Crystal  Symmetry  Case  Method  Volume [Å³/atom]
Sc$_4$AsTeSe$_3$  #1  Cm ordered phase  PET-OMAD-S (machine-learned potential)  22.6